When Mg2RhBi5 intermetallic (space group Cmcm) is calculated with r2SCAN+rVV10, the electrons per atom (filled shells, Rh 4d) is 8.7, the band centre from the Fermi level (filled shells, Rh 4d) is -2.46 eV, the electrons per atom (filled shells, Bi 6s) is 1.9, the band centre from the Fermi level (filled shells, Bi 6s) is -10.97 eV, the electrons per atom (filled shells, Bi 6p) is 3.4 and the band centre from the Fermi level (filled shells, Bi 6p) is -2.76 eV.